{"formula": "(001) Sc4O5 surface", "sg": "No. 87", "case": "thickness t = 6.5 Å", "xc": "DFT (PBEsol)", "calculated VBM–CBM gap [eV]": 0.00}
{"formula": "(001) TiTa2W4 surface", "sg": "No. 12", "case": "thickness t = 21.3 Å", "xc": "DFT (PBEsol)", "E_surf [J m⁻²]": 3.68}
{"formula": "AuAg4In7", "sg": "No. 38", "case": "Au_In^0 center (10-fold site), 24-atom supercell", "xc": "rev-vdW-DF2", "D(E) averaged from about 0.4 eV below to about 0.4 eV above E_F [states/eV per atom]": 0.370}
{"formula": "Ca2Ir3PtSi4", "sg": "No. 21", "case": "Al_Si center (site 2 of 3), site fraction 1/12", "xc": "DFT (PBEsol)", "D(E) averaged from about 0.4 eV below to about 0.4 eV above E_F [states/eV per atom]": 0.459}